Calculated properties

yttrium scandium gallium nitride (YScGaN3) (P3m1, #156) (+1.5% uniaxial strain along [1-100], other dimensions held) was studied in PBEsol, where its strain energy per atom equals 2.663 meV atom⁻¹ and its uniaxial stress σ (positive in tension) equals 4.963 GPa. intermetallic In3AuBi4 (I-42m, #121) was studied in PET-OMAD-S (machine-learned potential), where its bulk modulus B_0 equals 39 GPa. intermetallic La2NiIr (Cm, #8) was studied in AM05, where its average volume per atom equals 27 Å³/atom. Al2Si (P-3m1) was studied in r2SCAN+rVV10, where its average volume per atom equals 18 Å³/atom. ZrO2 (P42/nmc) (+1% uniaxial strain along [001]) was studied in PET-MAD-S 1.6+D3(BJ) (machine-learned potential), where its strain energy per atom equals 1.004 meV atom⁻¹ and its uniaxial stress σ (positive in tension) equals 2.809 GPa. intermetallic Fe2CoPtNi2 (P4mm, #99) was studied in PBEsol, where its polycrystalline shear wave velocity equals 2.819 km/s and its elastic-constant Debye temperature T_D equals 415.0 K. Ge1 Hf1 Si3 Ti1 (C2, #5) was studied in PBEsol+DMFT, where its largest long-lived d-shell local moment in the paramagnetic state equals 0.043 μ_B, its maximum instantaneous local moment of a d shell equals 1.621 μ_B and its quasiparticle mass renormalization equals 1.059. Within rSCAN, barium ruthenium thallium oxide (Ba2RuTlO6) (Fm-3m, #225) (remark: not the ground state; doubtful: the gap is so narrow that the bands may be inverted) is found to have a directionally averaged hole effective mass (harmonic mean) of 2.232 m0. WRu (Pmma) was studied in PET-OMAD-S (machine-learned potential), where its formation energy from the elements equals 0.0 eV per atom. Within PBEsol, Ga3AlP4 (I-42m) is found to have an average volume per atom of 20 Å³/atom. Within MACE-MPA-0 (machine-learned potential), As5 B1 Ga4 (R3m, #160) (+0.5% uniaxial strain along [11-20]) (remark: without LO-TO splitting) is found to have an ω_max(Γ) of 427 cm^-1. intermetallic Co3Pt3Ni2 (Fmmm, #69) was studied in PET-OMat-S (machine-learned potential), where its elastic-constant Debye temperature T_D equals 377.1 K. Within LDA, intermetallic Sc2HfAu2 (P-3m1, #164) is found to have an average volume per atom of 21 Å³/atom. Within PET-OMat-S (machine-learned potential), intermetallic CaTiNbIr2 (I-4m2, #119) is found to have a lowest zone-center optical phonon frequency (negative if imaginary) of 112.9 cm^-1. lanthanum hafnium niobium oxide (LaHfNbO6) (P-31c, #163) (+1% biaxial strain in the (0001) plane) was studied in PBEsol (remark: without LO-TO splitting), where its ω_max(Γ) equals 701 cm^-1. Ge1 Na1 P1 (P63mc, #186) was studied in r2SCAN, where its lattice thermal conductivity at room temperature, averaged over x, y and z equals 6.314 W/m-K, its κ_L (⊥ c, 300 K) equals 8.244 W/m-K, its phonon thermal conductivity along the c-axis at room temperature equals 2.454 W/m-K and its mean κ_lat of the monoisotopic crystal at room temperature equals 6.698 W/m-K.